Computed values

Crystal, Case, Functional, Remark, "ΔE_seg,FS from substitutional bulk Al, solute in as-cleaved position, negative if bound [eV]"
fcc Al Σ7 (321)[-111] symmetrical tilt boundary containing Cu, 1 solute atom per 1.19 nm², DFT-r2SCAN, not checked against measurements, -0.08